First-principles data

Calculations on polar o-Hf<sub>0.5</sub>Zr<sub>0.5</sub>O<sub>2</sub> co-doped on the cation sublattice with La (12.5%) and Mo (6.25%) (stress-free, one quasi-random Hf13Zr13La4Mo2O64 cell, uniform polarization reversal through the tetragonal structure) with GGA-PBEsol (remark: the same calculation in r2SCAN+rVV10 missed its lab check; probably an upper bound; real films switch at far lower fields) yield a theoretical intrinsic coercivity from the steepest slope of the polarization-reversal path, forward of 5.4 MV/cm and an E<sub>c</sub> (intrinsic, max. path slope, backward) of 4.4 MV/cm.